Crystal	Space group	Functional	Result
tetragonal Y₂MgIr₄Ga₃	P4̄m2	DFT-r2SCAN	shear modulus μ 26.2 GPa; Young's modulus 74.0 GPa; lateral contraction ratio ν 0.41; mass density 10.8 g cm⁻³; bulk modulus B 137 GPa; universal anisotropy index A^U 1.2
tetragonal Sc₄CoAu₃	P4/mmm	DFT-r2SCAN	nearest-neighbour Sc–Co distance 2.79 angstrom; nearest-neighbour Sc–Au distance 2.92 angstrom
BaSrCdAs2	Cmc21	r2SCAN+rVV10	computed VBM–CBM gap 0.98 eV
orthorhombic Sr₂NiRhSn₄	Amm2	DFT-r2SCAN	small-sphere absorption in water over the 400–700 nm range 17 μm²/μm³; small-sphere absorption in water over the 700–1350 nm range 9.0 μm²/μm³
Fe5Co6Ga	Immm	DFT-r2SCAN	magnetic moment at the Ga site -0.06 μB
monoclinic La₆AgN₃	P2₁/m	r2SCAN+rVV10	Ag 4d orbital occupancy per atom 9.7; barycentre of the filled part of the Ag 4d band referenced to the Fermi energy -5.31 eV; La 5d orbital occupancy per atom 1.8; barycentre of the filled part of the La 5d band referenced to the Fermi energy -2.01 eV; La 4f orbital occupancy per atom 0.2; barycentre of the filled part of the La 4f band referenced to the Fermi energy -2.09 eV
CsTa2S4	Pnnm	r2SCAN+rVV10	computed band gap with SOC 0.00 eV
orthorhombic Na₅AlO₄	Pmmn	DFT-r2SCAN	Al 3p orbital occupancy per atom 0.8; normalized first moment of the occupied Al 3p projected density of states about the VBM -2.04 eV; O 2p orbital occupancy per atom 5.3; normalized first moment of the occupied O 2p projected density of states about the VBM -1.06 eV